Computed values

compound & space group & case & theory & remark & result \\
\hline
AlN(0001) with a 3:4 ratio of adsorbed F to top-layer Al & - & C atom (bonded to 2 O and C) of intact adsorbed acetic acid, coverage 1.00 × 10¹⁴ cm⁻² & r2SCAN ΔSCF on r2SCAN+rVV10 geometries & its lab check passed, but had no case like this; the slab has an unscreened polarization field; the slab's own field lowers the top's lines by roughly 0.55 eV against the substrate's; a bond of the surface opens; less sure, as electrons probably drifted into a level that the hole pulls down & C 1s BE (vs. E_vac of the adsorbate-free surface, one-point calibration to experiment) 296.66 eV \\
amorphous GaZnO_x (Ga/Zn = 1/5) & - & Zn atom (bonded to 5 O; to 4 O without the defect; 3.71 Å from the defect) at interstitial H (charge -1; as a hydroxyl; nearest metals Zn at 2.5 Å, Zn at 2.5 Å, Zn at 2.8 Å, Zn at 2.9 Å and Ga at 3.0 Å) & r2SCAN & not checked against measurements; a learned potential made the glass; metals trap two of the electrons, and in HSE06 such forms are almost never as stable as charge +1; includes a lasting rearrangement of the glass; without the cell's charged background, about 0.2 eV higher per unit of positive charge; with the core hole its sign may differ & initial-state Zn 1s core-level binding energy shift relative to the Zn average in the defect-free film -0.20 eV; ΔEB(Zn 1s, initial state) with respect to the same site in the defect-free cell -0.23 eV \\
clean (100) surface of copper & - & C atom (in C5O5W; bonded to O and W, and to Cu of the surface; one of 4 alike) of reacted W(CO)6 (split into C5O5W (on Cu) and CO (on Cu)), coverage 0.99 × 10¹⁴ cm⁻² & RPBE ΔSCF on r2SCAN+rVV10 geometries & its lab check passed, but had no case like this; other products may be lower & EB(C 1s) (EF = 0, calibrated to one experimental line) 285.82 eV \\
reaction Ru(acac)2(CO)2* → Ru(acac)(CO)2* + acac* on Al-terminated RuAl(100) precovered with 1.9 CH3CH(CH2)CH3 per nm² & - & 1.61 nm² cell, acac: acetylacetonate & harmonic transition-state theory on rev-vdW-DF2 & this method missed its lab check on clean surfaces' barriers; may be too fast, as any rise to the separated fragments isn't counted & log10 kf(200 °C) in s⁻¹ 12.8; log10 kf(300 °C) in s⁻¹ 13.1; log10 kf(400 °C) in s⁻¹ 13.1 \\
OH-terminated α-Al2O3(0001) with 15.3 bridging OH nm⁻² & - & band of the twist of CH2 bonded to two C (the lower in wavenumber of 2 such; one mode per cell) at the reacting site after the step Ru(chd)(CO)3 → Ru(chd)(CO)2* + CO (chd = 1,3-cyclohexadiene), slab model with a cell area of 1.4 nm² & PBEsol & such values missed their lab check in r2SCAN+rVV10; the product may have lower forms & harmonic wavenumber 1157 cm^-1 \\
(111) face of bare gold & - & ordered monolayer of the amine C12H27N (R-NH2 → RNH2*, R = dodecyl), molecules packed at 4.58 per nm², 1 to a cell & rev-vdW-DF2 & this kind of calculation missed its lab check; without the herringbone reconstruction & monolayer height, measured from the uncoated surface's highest atom to the molecules' highest atom with H omitted 14.7 Å \\
a-InGaZnO4 with each replaced O exchanged for 2 Cl, 0.9 per nm², starting from the bare surface & - & recoil ejection of ZnCl from the surface, 12.04 eV recoil along the outward surface normal applied to ZnCl as a unit, bridging ligands included, 2 Zn-O, 1 Zn-Cl and 1 Cl-Zn surface bonds, Zn 1.37 Å beneath the topmost atom, 1.16 nm² supercell, T = 0 K, single MD trajectory & r2SCAN molecular dynamics & a learned potential made the glass & ZnCl height at 92.63 fs relative to its initial position 3.52 Å; ZnCl height at 113.88 fs relative to its initial position 4.03 Å; ZnCl height at 138.23 fs relative to its initial position 4.52 Å; ZnCl height at 167.68 fs relative to its initial position 5.04 Å \\
Mg in place of one Sc atom 4.8 Å below the Sc-terminated ScSi(010) surface & - & axes c < a < b & RPBE on rescaled rev-vdW-DF2 geometries & the same calculation in rev-vdW-DF2 missed its lab check on pure metals; run without spin, though it may be magnetic & substitution energy E_sub (Mg on the Sc site, elemental solid reference states) 1.66 eV \\
an O vacancy with added Cl near the interface of orthorhombic Hf0.5Zr0.5O2(100) on amorphous Al2O3 & - & 0.0 Å into the amorphous Al2O3 from interface 1 & r2SCAN & one site in one model; a lower structure may be missing; not checked against measurements & energy required to remove the Cl atom to a free neutral atom at fixed defect charge +2 0.31 eV; binding energy (positive if bound) relative to a free Cl atom (Fermi level at the VBM of orthorhombic Hf0.5Zr0.5O2) 0.31 eV; binding energy (positive if bound) relative to a free Cl atom (Fermi level at mid-gap of orthorhombic Hf0.5Zr0.5O2) 1.85 eV \\
COOH on Ir(211) at an initial Cp coverage of 1.6 nm⁻² & - & periodic surface cell of 1.82 square nanometres & rev-vdW-DF2 & this method missed its lab check on clean surfaces; the clean surface's cell may differ in width & change in E_ads with respect to the pristine surface (positive = less strongly bound) -0.06 eV \\
OH-terminated α-cristobalite SiO2(101) with 4.9 single Si-OH groups per nm² & - & band of the O-H stretch of weakly hydrogen-bonded OH bonded to Si (one mode per cell) at the reacting site after the step O-H* + Hf(OiPr)4 → O-Hf(OiPr)3* + iPrOH, slab model with a cell area of 1.6 nm² & PBEsol & not checked against measurements; another conformer than in r2SCAN+rVV10; the product may have lower forms; rough, from few k-points & in-plane IR intensity per cell (x + y) 500 km/mol \\
AlAs:Zn (F-43m, N_Zn = 6.8×10²⁰ cm⁻³, 3.12% of Al sites) & - & periodically repeated neutral dopants, lattice constants fixed at the undoped r2SCAN values, no SOC & r2SCAN & not checked against measurements & distance of EF below the VB edge (undoped host, equal number of holes, jellium countercharge) 0.143 eV \\
CCHCH2CHCCHC on Pt(111) & - & - & rev-vdW-DF2 & - & net Bader charge of the adsorbate -0.38 e; adsorption-induced work function change at a coverage of one adsorbate per 1.29 nm² -1.01 eV; maximum harmonic vibrational wavenumber of the adsorbate 3041 cm^-1 \\
amorphous InGaO_x (In/Ga = 1/2) & - & O atom (neighbours Ga at 1.80 Å (which has 5 O), Ga at 1.89 Å (6 O), In at 2.14 Å (6 O)), defect-free, melt-quenched sample 2, broadened by 1 eV, energy scale aligned to the experimental peak of ZnO & r2SCAN with half a core hole & such values missed their lab check; a learned potential made the glass & X-ray absorption onset E_onset at the O K edge (0.25 Mb criterion) 532.50 eV; centroid energy of the O K-edge absorption spectrum between 528 and 548 eV 539.55 eV; E_peak (O K-edge XAS, peak 1 of 2) 535.0 eV; O K-edge XAS peak position (peak 2 of 2) 539.4 eV \\
amorphous InGaZnO_x (In/Ga/Zn molar ratio 4/1/1) & - & In atom (bonded to 5 O and 1 H; to 6 O without the defect; 2.19 Å from the defect) at an O vacancy holding one H (charge +1; as H on metal; the missing O was bonded to 3 In; nearest metals In at 2.1 Å, In at 2.3 Å, In at 2.5 Å, In at 3.1 Å and In at 3.2 Å) & r2SCAN & such values missed their lab check, which had only other elements; a learned potential made the glass & ¹¹⁵In NMR quadrupolar coupling parameter C_Q -392 MHz; EFG asymmetry parameter η 0.35 \\
reaction Mo(C6H6)2* → Mo(cyclo[CCHCHCHCHCH])(C6H6)* + H* on the (321) surface of Mo precovered with 6.6 CO per square nanometre & - & periodic surface cell of 1.67 square nanometres & rev-vdW-DF2 & this method missed its lab check on clean surfaces' barriers; it binds differently on the clean surface & ΔΔE_TS (covered − clean, each vs. gas phase) 2.06 eV \\
reaction CpNi(C3H5)(g) + SiH(CH3)3(g) → CpNiH(g) + Si(CH2CHCH2)(CH3)3(g) & - & - & ωB97M-V//ωB97X-D3(BJ) & - & κ_Eckart (singlet path, highest TS, 100 °C) 1; κ_Eckart (singlet path, highest TS, 200 °C) 1; κ_Eckart (singlet path, highest TS, 300 °C) 1; κ_Eckart (singlet path, highest TS, 400 °C) 1 \\
B1 PbSe & - & Pd interstitial & HSE06 & - & nearest-neighbor Pd-Se distance (charge state 0) 2.68 Å \\
hydroxylated m-HfO2(-111) surface (OH coverage: 2.3 nm⁻² terminal, 2.3 nm⁻² bridging) & - & band of the bend of OH bonded to two Hf (the 2nd highest in wavenumber of 3 such; one mode per cell) at the reacting site after the step O-H* + Si2Cl6 → O-Si(SiCl3)Cl2* + HCl (SiCl3 = trichlorosilyl), slab model with a cell area of 1.3 nm² & PBEsol & such values missed their lab check in r2SCAN+rVV10; the product may have lower forms & harmonic wavenumber 1008 cm^-1 \\
β-Si3N4(0001) slab covered with 6.0 Cl/nm² and 6.0 NH/nm² & - & etch step (*N)2(*NH)SiCl + HF(g) + H2O(g) → (*N)2SiClF + *NH2 + H2O(g) (HF breaking the Si-N back bond (to *NH), with H2O as the proton's relay), lateral cell size: 1.50 nm² & r2SCAN+rVV10 & the path runs on past a lower adduct & ZPE(separated products) − ZPE(separated reactants) 0.14 eV \\
zinc-blende GaP & F-43m & Te dopant on a P site complexed with a Mg dopant on a Ga site, charge 0, atom: Ga with 3 P at 2.33 to 2.34 Å and 1 Te at 2.61 Å, 2.6 Å from the defect & PBEsol ΔSCF on r2SCAN geometries & such values missed their lab check, which had only other elements; one k-point can split like atoms by about 0.3 eV & EB(Ga 2p) − EB(Ga 2p, perfect crystal) 0.21 eV \\
cobalt interstitial in amorphous La2O3 & - & most stable site in each amorphous cell, cell-averaged & HSE06 on r2SCAN geometries & not checked against measurements; a learned potential made the glass; this method may prefer other sites & (+2/+1) CTL above the VBM 2.46 eV \\
Ge(100)-(2×1), with one OH and one H on each dimer, and every OH on the same side of the row & - & N atom (in C4H12NSi; bonded to 2 C and Si; accepting an H bond from O) of the adsorbed product of the step O-H* + SiH2(NEt2)2 → O-SiH2(NEt2)* + HNEt2, coverage 0.78 per nm² & HSE06 ΔSCF on r2SCAN+rVV10 geometries & its lab check passed, but had no case like this; the product may have lower forms & N 1s BE (vs. E_vac of the adsorbate-free surface, one-point calibration to experiment) 403.31 eV \\
amorphous Ga-Zn oxide (Ga:Zn = 5:1) & - & Ga atom (with a share of the trapped electrons; neighbours O at 1.90, 1.94 and 1.95 Å; H at 2.07 Å; nearest metal Ga at 2.57 Å; 1.61 Å from the defect) at an O vacancy holding one H (charge -1; as H on metal; the missing O was bonded to 3 Ga; nearest metals Ga at 1.6 Å, Ga at 1.7 Å, Ga at 2.2 Å, Ga at 3.2 Å and Ga at 3.3 Å) & r2SCAN & such values missed their lab check; a learned potential made the glass; metals trap two of the electrons & ⁷¹Ga NMR quadrupolar coupling parameter C_Q -20.8 MHz; EFG asymmetry parameter η 0.85 \\